Calculated properties

Calculations on the gas-phase dissociative ionization e⁻ + HfCl3(OSiMe3) → HfCl3 + OSiMe3⁺ (rearranged) + 2 e⁻ with B2GP-PLYP-D3(BJ)//ωB97X-D3(BJ) (remark: not checked against measurements) yield a 0 K thermochemical limit for the reaction of 12.26 eV.
Calculations on the gas-phase EI fragmentation pathway CoI(CO)$_3$ + e⁻ → [CoI(CO)$_2$]⁺ + CO + 2e⁻ with ωB97M-V//ωB97X-D3(BJ) (remark: not checked against measurements; a ground state's spin is unsure) yield a 0 K thermochemical limit for the reaction of 9.26 eV.
Calculations on the gas-phase dissociative electron attachment e⁻ + GeH2(OMe) → GeH2 + OCH3⁻ with ωB97M-V//ωB97X-D3(BJ) (remark: not checked against measurements) yield a 0 K thermochemical limit for the reaction of 1.05 eV.
With PBE0-D3(BJ)//ωB97X-D3(BJ), we obtain for the gas-phase DEA reaction AlH(SiH$_3$) + e⁻ → Al(SiH$_3$)⁻ + H (remark: not checked against measurements) a 0 K thermochemical limit for the reaction of 1.38 eV.
With ωB97M-V//ωB97X-D3(BJ), we obtain for the gas-phase dissociative ionization e⁻ + HfCp2(OH) → HfCp(OH) + Cp⁺ + 2 e⁻ (remark: not checked against measurements; spin-contaminated) a 0 K thermochemical limit for the reaction of 12.64 eV.
Calculations on the capture of a free electron by vapor-phase MoCl$_5$(SH) with dissociation to MoCl$_5$⁻ + SH with ωB97M-V//ωB97X-D3(BJ) (remark: not checked against measurements; far from the other functionals) yield a 0 K thermochemical limit for the reaction of -3.95 eV.
With r2SCAN-D4//ωB97X-D3(BJ), we obtain for the gas-phase dissociative electron attachment e⁻ + SeEtF → SeEt + F⁻ (remark: not checked against measurements) a 0 K thermochemical limit for the reaction of 0.19 eV.
With B2GP-PLYP-D3(BJ)//ωB97X-D3(BJ), we obtain for ion-pair production in the gas phase (e + PO$_2$F → PO$_2$⁺ + F⁻ + e) (remark: not checked against measurements) a 0 K thermochemical limit for the reaction of 12.42 eV.
Calculations on the gas-phase ion-pair formation e⁻ + Rh(hfac)(CO) → Rh(hfac)⁻ + CO⁺ + e⁻ (hfac: hexafluoroacetylacetonato) with r2SCAN-D4//ωB97X-D3(BJ) (remark: not checked against measurements) yield a 0 K thermochemical limit for the reaction of 14.41 eV.
Calculations on the gas-phase electron-impact dissociative ionization e + WF$_4$Cl → WF$_4$⁺ + Cl + 2e with CCSD(T)//ωB97X-D3(BJ) (remark: not checked against measurements) yield a 0 K thermochemical limit for the reaction of 12.22 eV.
Calculations on the gas-phase ion-pair formation e⁻ + TeCl(OEt) → TeCl⁻ + OEt⁺ (rearranged) + e⁻ with CCSD(T)//ωB97X-D3(BJ) (remark: not checked against measurements) yield a 0 K thermochemical limit for the reaction of 6.31 eV.
Calculations on the gas-phase DEA reaction CF$_3$SF$_5$ + e⁻ → SF$_4$CF$_3$⁻ + F (parent molecule: trifluoromethylsulfur pentafluoride) with B2GP-PLYP-D3(BJ)//ωB97X-D3(BJ) (remark: not checked against measurements) yield a 0 K thermochemical limit for the reaction of -0.01 eV.
With ωB97M-V//ωB97X-D3(BJ), we obtain for the gas-phase dissociative electron attachment e⁻ + Nb(vinyl)F4 → NbF4 + C2H3⁻ (remark: not checked against measurements) a 0 K thermochemical limit for the reaction of 1.97 eV.
Calculations on the gas-phase dissociative ionization e⁻ + InMe3(NCMe) → InMe3⁺ + MeCN + 2 e⁻ (NCMe: acetonitrile) with PBE0-D3(BJ)//ωB97X-D3(BJ) (remark: not checked against measurements) yield a 0 K thermochemical limit for the reaction of 8.33 eV.
Calculations on the gas-phase dissociative ionization e⁻ + TiCp(OMe) → TiCp + OCH3⁺ (rearranged) + 2 e⁻ with B2GP-PLYP-D3(BJ)//ωB97X-D3(BJ) (remark: not checked against measurements; a ground state's spin is unsure) yield a 0 K thermochemical limit for the reaction of 12.26 eV.
Calculations on the gas-phase ion-pair formation e⁻ + AlMe2(nPr) → AlMe(nPr)⁺ + CH3⁻ + e⁻ with B2GP-PLYP-D3(BJ)//ωB97X-D3(BJ) (remark: not checked against measurements) yield a 0 K thermochemical limit for the reaction of 9.40 eV.
Calculations on the dissociative attachment process e + NbH$_3$ → H⁻ + NbH$_2$ in the gas phase with PBE0-D3(BJ)//ωB97X-D3(BJ) (remark: not checked against measurements; a structure keeps a stray imaginary mode) yield a 0 K thermochemical limit for the reaction of 2.04 eV.
Calculations on the gas-phase ion-pair formation e⁻ + Ir(acac)(C2H4) → Ir(C2H4)⁺ + acac⁻ + e⁻ (acac: acetylacetonato) with B2GP-PLYP-D3(BJ)//ωB97X-D3(BJ) (remark: not checked against measurements) yield a 0 K thermochemical limit for the reaction of 8.63 eV.
Calculations on the gas-phase dissociative electron attachment e⁻ + As(iPr)Cl2 → As(iPr)Cl⁻ + Cl with CCSD(T)//ωB97X-D3(BJ) (remark: not checked against measurements) yield a 0 K thermochemical limit for the reaction of 1.93 eV.
Calculations on the gas-phase dissociative ionization e⁻ + GeCl3(Me-amd) → GeCl2(Me-amd)⁺ + Cl + 2 e⁻ (Me-amd: N,N'-dimethylacetamidinato) with ωB97M-V//ωB97X-D3(BJ) (remark: not checked against measurements) yield a 0 K thermochemical limit for the reaction of 9.58 eV.
With PBE0-D3(BJ)//ωB97X-D3(BJ), we obtain for the production of PF$_3$⁻ plus Pd(PF$_3$)$_2$ by dissociative attachment of a free electron to vapor-phase Pd(PF$_3$)$_3$ (remark: not checked against measurements) a 0 K thermochemical limit for the reaction of 1.27 eV.
With ωB97M-V//ωB97X-D3(BJ), we obtain for the gas-phase dissociative electron attachment e⁻ + AlBr3(NHMe2) → AlBr2(NHMe2) + Br⁻ (remark: not checked against measurements) a 0 K thermochemical limit for the reaction of 1.42 eV.
Calculations on the gas-phase dissociative ionization e⁻ + SnH3(CF3) → SnH2(CF3)⁺ + H + 2 e⁻ with CCSD(T)//ωB97X-D3(BJ) (remark: not checked against measurements) yield a 0 K thermochemical limit for the reaction of 11.29 eV.
With B2GP-PLYP-D3(BJ)//ωB97X-D3(BJ), we obtain for the gas-phase dissociative electron attachment e⁻ + BH2(NEt2) → BH2 + NEt2⁻ (remark: not checked against measurements) a 0 K thermochemical limit for the reaction of 4.87 eV.
With CCSD(T)//ωB97X-D3(BJ), we obtain for the gas-phase dissociative electron attachment e⁻ + NEtMe → CH3NCHCH3 + H⁻ (parent molecule: ethylmethylaminyl radical) (remark: not checked against measurements) a 0 K thermochemical limit for the reaction of 0.50 eV.
With PBE0-D3(BJ)//ωB97X-D3(BJ), we obtain for the polar dissociation of an isolated AlH$_2$(NH$_2$) molecule to AlH$_2$⁺ and NH$_2$⁻ by electron impact (remark: not checked against measurements) a 0 K thermochemical limit for the reaction of 11.13 eV.
With r2SCAN-D4//ωB97X-D3(BJ), we obtain for the ionizing electron–Fe(CO)(NO)$_2$ collision producing Fe(NO)$_2$ + CO⁺ + 2e in the gas phase (remark: not checked against measurements) a 0 K thermochemical limit for the reaction of 15.60 eV.
Calculations on the gas-phase dissociative ionization e⁻ + CH2=CHCN → C2H3 + CN⁺ + 2 e⁻ (parent molecule: acrylonitrile) with ωB97M-V//ωB97X-D3(BJ) yield a 0 K thermochemical limit for the reaction of 19.75 eV.
With CCSD(T)//ωB97X-D3(BJ), we obtain for the gas-phase dissociative electron attachment e⁻ + MoO2(OMe) → MoO(OMe)⁻ + O (remark: not checked against measurements; some of this molecule's thresholds have a large triples correction) a 0 K thermochemical limit for the reaction of 5.38 eV.
With PBE0-D3(BJ)//ωB97X-D3(BJ), we obtain for the ionizing electron–GeCl$_4$(NH$_3$) collision producing GeCl$_4$ + NH$_3$⁺ + 2e in the gas phase (remark: not checked against measurements) a 0 K thermochemical limit for the reaction of 10.18 eV.
Calculations on the gas-phase dissociative ionization e⁻ + Ru(allyl)2(CO)2 → Ru(allyl)(CO)2 + allyl⁺ + 2 e⁻ with r2SCAN-D4//ωB97X-D3(BJ) (remark: not checked against measurements) yield a 0 K thermochemical limit for the reaction of 10.52 eV.
With B2GP-PLYP-D3(BJ)//ωB97X-D3(BJ), we obtain for the gas-phase dissociative electron attachment e⁻ + GeHI → GeH⁻ + I (remark: not checked against measurements) a 0 K thermochemical limit for the reaction of 1.75 eV.